DFT results

When the gas-phase dissociative electron attachment e⁻ + AlMe(SiMe3) → AlMe + SiMe3⁻ is calculated with r2SCAN-D4//ωB97X-D3(BJ) (remark: not checked against measurements), the thermochemical onset at 0 K is 0.87 eV.